DFT results

compound & symmetry & system & functional & result \\
\hline
RhO(OH) & P212121, No. 19 & spin polarization neglected & r²SCAN & crystallographic density Dx 6.89 g cm⁻³; cohesive energy Ec 4.38 eV/atom \\
Ruddlesden-Popper Sr2SnO4 & I4/mmm, No. 139 & - & r²SCANh & average volume per atom 15 Å^3/atom \\